Computed values

Calculations on KAsS3 [No. 4] with r2SCAN+rVV10 yield an electron density-of-states effective mass of 1.5 m_0, a 300 K effective density of conduction-band states N_C of 4.4e+19 per cm³, an E_CB2 − E_CB1 of 0.26 eV, an effective hole mass of 1.6 m_0, a DOS effective mass m*_DOS (holes) of 3.4 m_0 and an effective density of states in the valence band at 300 K of 1.6e+20 per cm³.

With r2SCAN+rVV10, we obtain for ordered Cd0.75Zn0.25Se [No. 215] an electron density-of-states effective mass of 0.10 m_0, a 300 K effective density of conduction-band states N_C of 8.4e+17 per cm³, an E_CB2 − E_CB1 of 2.15 eV, an effective hole mass of 0.80 m_0, a DOS effective mass m*_DOS (holes) of 2.3 m_0 and an effective density of states in the valence band at 300 K of 8.8e+19 per cm³.

With r2SCAN+U, we obtain for Y3Fe2Al3O12 garnet an electron density-of-states effective mass of 28 m_0, a 300 K effective density of conduction-band states N_C of 3.7e+21 per cm³, an energy separation to the next conduction band of the same spin of 0.00 eV, an effective hole mass of 12 m_0, a DOS effective mass m*_DOS (holes) of 13 m_0 and an effective density of states in the valence band at 300 K of 1.1e+21 per cm³.

Calculations on Rb4CaCd3F12 [No. 229] with DFT (r2SCAN) yield an electron density-of-states effective mass of 0.52 m_0, a 300 K effective density of conduction-band states N_C of 9.4e+18 per cm³, an E_CB2 − E_CB1 of 2.69 eV, an effective hole mass of 1.1 m_0, a DOS effective mass m*_DOS (holes) of 1.1 m_0 and an effective density of states in the valence band at 300 K of 2.8e+19 per cm³.

With DFT (r2SCAN), we obtain for HgBeS2 [No. 115] an electron density-of-states effective mass of 0.20 m_0, a 300 K effective density of conduction-band states N_C of 2.2e+18 per cm³, an E_CB2 − E_CB1 of 2.35 eV, an effective hole mass of 0.75 m_0, a DOS effective mass m*_DOS (holes) of 1.4 m_0 and an effective density of states in the valence band at 300 K of 4.1e+19 per cm³.

Calculations on CeClF3 [C2/m] with DFT (r2SCAN) yield an electron density-of-states effective mass of 31 m_0, a 300 K effective density of conduction-band states N_C of 4.4e+21 per cm³, an E_CB2 − E_CB1 of 0.00 eV, an effective hole mass of 2.6 m_0, a DOS effective mass m*_DOS (holes) of 5.3 m_0 and an effective density of states in the valence band at 300 K of 3e+20 per cm³.

With r2SCAN+rVV10, we obtain for YAg3Cl6 [No. 148] an electron density-of-states effective mass of 0.39 m_0, a 300 K effective density of conduction-band states N_C of 6e+18 per cm³, an E_CB2 − E_CB1 of 1.02 eV, an effective hole mass of 3.7 m_0, a DOS effective mass m*_DOS (holes) of 13 m_0 and an effective density of states in the valence band at 300 K of 1.2e+21 per cm³.

With r2SCAN+U+rVV10, we obtain for RbFeBr4 [P21/m] an electron density-of-states effective mass of 28 m_0, a 300 K effective density of conduction-band states N_C of 3.7e+21 per cm³, an energy separation to the next conduction band of the same spin of 0.00 eV, an effective hole mass of 2.9 m_0, a DOS effective mass m*_DOS (holes) of 3.0 m_0 and an effective density of states in the valence band at 300 K of 1.3e+20 per cm³.

With DFT (r2SCAN), we obtain for Ca2ZrSnO6 [R3] an electron density-of-states effective mass of 1.6 m_0, a 300 K effective density of conduction-band states N_C of 5.3e+19 per cm³, an E_CB2 − E_CB1 of 1.02 eV, an effective hole mass of 5.9 m_0, a DOS effective mass m*_DOS (holes) of 17 m_0 and an effective density of states in the valence band at 300 K of 1.7e+21 per cm³.

Calculations on TlCdNpCl6 [P-31c] with r2SCAN+rVV10 yield an electron density-of-states effective mass of 18 m_0, a 300 K effective density of conduction-band states N_C of 1.9e+21 per cm³, an energy separation to the next conduction band of the same spin of 0.00 eV, a separation between the spin-up and spin-down conduction band minima of 0.34 eV, a DOS effective mass m*_DOS (holes) of 18 m_0 and an effective density of states in the valence band at 300 K of 1.9e+21 per cm³.

Calculations on C7H5ClN2O3 [No. 14] with r2SCAN+rVV10 yield an electron density-of-states effective mass of 17 m_0, a 300 K effective density of conduction-band states N_C of 1.8e+21 per cm³, an E_CB2 − E_CB1 of 0.00 eV, an effective hole mass of 11 m_0, a DOS effective mass m*_DOS (holes) of 12 m_0 and an effective density of states in the valence band at 300 K of 1.1e+21 per cm³.

With DFT (r2SCAN), we obtain for RbNa2InF6 [No. 146] an electron density-of-states effective mass of 0.63 m_0, a 300 K effective density of conduction-band states N_C of 1.2e+19 per cm³, an E_CB2 − E_CB1 of 4.43 eV, an effective hole mass of 20 m_0, a DOS effective mass m*_DOS (holes) of 33 m_0 and an effective density of states in the valence band at 300 K of 4.9e+21 per cm³.

Calculations on Rb3BiPu2O9 [P3m1] with DFT (r2SCAN) yield an electron density-of-states effective mass of 4.3 m_0, a 300 K effective density of conduction-band states N_C of 2.2e+20 per cm³, an energy separation to the next conduction band of the same spin of 0.22 eV, a separation between the spin-up and spin-down conduction band minima of 0.28 eV, an effective hole mass of 13 m_0 and a DOS effective mass m*_DOS (holes) of 10 m_0.

With r2SCAN+rVV10, we obtain for Sr3Al2P4 [No. 58] an electron density-of-states effective mass of 0.62 m_0, a 300 K effective density of conduction-band states N_C of 1.2e+19 per cm³, an E_CB2 − E_CB1 of 0.08 eV, an effective hole mass of 0.58 m_0, a DOS effective mass m*_DOS (holes) of 1.6 m_0 and an effective density of states in the valence band at 300 K of 4.9e+19 per cm³.

With r2SCAN+U, we obtain for Co2GeO4 [Fd-3m] an electron density-of-states effective mass of 0.38 m_0, a 300 K effective density of conduction-band states N_C of 5.9e+18 per cm³, an energy separation to the next conduction band of the same spin of 0.52 eV, an effective hole mass of 7.0 m_0, a DOS effective mass m*_DOS (holes) of 6.1 m_0 and an effective density of states in the valence band at 300 K of 3.8e+20 per cm³.

Calculations on RaYb2F8 [No. 12] with DFT (r2SCAN) yield an electron density-of-states effective mass of 37 m_0, a 300 K effective density of conduction-band states N_C of 5.6e+21 per cm³, an energy separation to the next conduction band of the same spin of 0.00 eV, a DOS effective mass m*_DOS (holes) of 31 m_0, an effective density of states in the valence band at 300 K of 4.4e+21 per cm³ and a splitting between the top valence band and the next same-spin band of 0.00 eV.